## Ta$_2$BSe$_2$, sulfur at the selenium position (SSe) in a sheet, 1-in-14 replacement
HSE06 results
remark: doubtful
workfunction: 5.28 eV

## Ti2Ir3Sn2 in R3m, (11-20) surface, 4.4 Å film
PBEsol results
specific surface energy: 1.56 J/m²

## tetragonal yttrium disilicide, palladium at the silicon position (PdSi), 1-in-20 replacement
r2SCAN+D3(BJ)-ATM results
electronic DOS in a window of about ±0.4 eV centered on the Fermi energy: 0.395 states/eV per atom

## Co$_3$Ga$_2$Al in P4/mmm, no. 123
PBEsol results
remark: without LO-TO splitting
highest Γ-point phonon frequency: 370 cm^-1

## Ga4AlP3As2 in R3m, (11-20) surface, 3.9 Å film
LDA results
calculated band gap: 1.76 eV

## MnBiSe$_2$I in C2/m, no. 12, hafnium at the bismuth position (HfBi), 1-in-6 replacement
r2SCAN+rVV10 results
remark: not the ground state
total magnetization of the cell: 29 Bohr magnetons
max. atomic spin moment m$_s$: 4.600 Bohr magnetons

## SnGe$_5$Si$_8$ in Cm, no. 8
LDA results
calculated energy gap between occupied and unoccupied states: 0.172 eV
calculated largest energy gap near the Fermi level: 0.246 eV

## Sc$_4$Zn$_3$Si in R$\bar{3}$m, no. 166, (10$\bar{1}$0) surface plane, film thickness 5.4 Å
HSE06 results
remark: doubtful: it includes the strain energy of another functional's geometry
specific surface energy: 1.47 J/m²

## Be$_{17}$Zr$_2$ in R$\bar{3}$m, no. 166, titanium at the zirconium position (TiZr), 1-in-4 replacement
r2SCAN+rVV10 results
electronic DOS in a window of about ±0.4 eV centered on the Fermi energy: 0.161 states/eV per atom

## Hf$_3$ZrCo$_4$Ni$_4$In$_4$ in P$\bar{4}$3m, no. 215
HSE12s results
mean atomic volume: 15.8 Å³/atom

## Ba2Sr2Ca3 in P-1, (100) surface, 7.7 Å film
r2SCAN results
electronic DOS in a window of about ±0.2 eV centered on the Fermi energy: 1.596 states/eV per atom

## Pd$_3$Au$_4$ in Immm, no. 71, (010) surface plane, film thickness 5.9 Å
MS0 results
remark: doubtful: it includes the strain energy of another functional's geometry
specific surface energy: 1.55 J/m²